First-principles data

Ta2Si (I4/mcm), (101) surface, ending in Ta over Si; DFT (r2SCAN); vertical relaxation of surface tantalum (negative towards the centre of the slab) -0.22 Å